orthorhombic Sr2AgO3 [No. 71] by r2SCAN => wavelength of the reflectance dip 510 nm, reflectivity at the dip 13 %